formula & space group & theory & weighted surface energy γ̄ (Wulff shape) [J/m²] & relative area of the most exposed facet family in the Wulff construction [%] & flatness of the Wulff construction & crystal elongation from the Wulff construction & Wadell sphericity of the Wulff polyhedron & energy of formation for a particle 5 nanometres in size [eV/atom] \\
\hline
monoclinic CsSc5Hf2Te12 & C2/m & r2SCAN+rVV10 & 0.33 & 51 & 2.25 & 1.06 & 0.80 & -1.198 \\